Task: estimate the PW91 result for Tl₂Ga₂TeSe₃ [Fmm2] (remark: doubtful: it includes the strain energy of another functional's geometry).
Answer: formation energy referenced to the I4/mcm phases of TlGaTe₂ and TlGaSe₂ 8.236 meV per atom